DFT results

With r2SCAN, we obtain for rhombohedral CdInAlO4 (R3m) a frequency of the lowest Γ-point optical mode (negative values denote imaginary frequencies) of 71.01 cm⁻¹.